Calculated properties

O_i^{0} in cubic Nb2SrBaO6 in Fm-3m, no. 225 (30-site supercell) was studied in DFT-PBEsol, where its largest atomic shift in the host crystal equals 1.051 Å.

A neutral H interstitial in ZrTaC2 in R-3m (28-atom cell) was studied in DFT (r2SCAN), where its largest atomic shift in the host crystal equals 0.085 Å.